## (101)-oriented V$_2$Co$_2$Zn surface (space group P4/mbm, #127), film thickness 9.9 Å
PBEsol results
E$_{surf}$: 2.76 J/m²

## sodium peroxide (NaO) (space group Cmce, #64), (110) surface, film thickness 10.7 Å
r2SCAN+D3(BJ)-ATM results
E$_{surf}$: 0.76 J/m²

## (001)-oriented Fe$_2$Rh$_2$Pt$_5$ surface (space group Fmmm, #69), film thickness 11.5 Å
BEEF-vdW results
remark: doubtful: it includes the strain energy of another functional's geometry
E$_{surf}$: 2.01 J/m²

## (11$\bar{2}$0)-oriented SrHOBr surface (space group P6$_3$mc, #186), film thickness 8.3 Å
r²SCAN results
E$_{surf}$: 0.44 J/m²

## (110)-oriented RhPSe surface (space group P2$_1$3, #198), film thickness 8.2 Å
AM05 results
remark: doubtful: it includes the strain energy of another functional's geometry
E$_{surf}$: 1.91 J/m²

## (110)-oriented YSc$_2$Al surface (space group P4mm, #99), film thickness 7.0 Å
BEEF-vdW results
remark: doubtful: it includes the strain energy of another functional's geometry
E$_{surf}$: 1.16 J/m²

## KZnP (space group P63/mmc), (11-20) surface, 4.0 Å film
rVV10 results
E$_{surf}$: 0.56 J/m²

## (010)-oriented V$_3$WRu$_2$ surface (space group Cmmm, #65), film thickness 6.4 Å
LDA results
remark: doubtful: it includes the strain energy of another functional's geometry
E$_{surf}$: 3.43 J/m²

## (110)-oriented Sc$_2$RuCo surface (space group Fm$\bar{3}$m, #225), film thickness 6.6 Å
WC results
remark: doubtful: it includes the strain energy of another functional's geometry
E$_{surf}$: 2.12 J/m²

## In5NP4 (space group R3m), (11-20) surface, 8.1 Å film
r2SCAN+D3(BJ)-ATM results
E$_{surf}$: 0.69 J/m²

## tellurium dioxide (TeO$_2$) (space group Ima2, #46), (010) surface, film thickness 13.1 Å
HSE06 results
E$_{surf}$: 0.31 J/m²

## MnB (space group Cmcm), (100) surface, 7.3 Å film
SOGGA results
remark: doubtful: it includes the strain energy of another functional's geometry
E$_{surf}$: 4.24 J/m²

## (001)-oriented Nb$_8$Ir surface (space group Fmmm, #69), film thickness 13.7 Å
HSE06 results
remark: doubtful: it includes the strain energy of another functional's geometry
E$_{surf}$: 2.65 J/m²

## BaCoNiP2 (space group I-4m2), (100) surface, 7.6 Å film
r²SCAN results
E$_{surf}$: 0.89 J/m²

## (11$\bar{2}$0)-oriented CdZn$_4$Se$_4$Te surface (space group R3m, #160), film thickness 6.1 Å
r²SCAN results
E$_{surf}$: 0.33 J/m²

## TiHf2NbO8 (space group Cmmm), (100) surface, 10.1 Å film
r²SCAN results
E$_{surf}$: 1.24 J/m²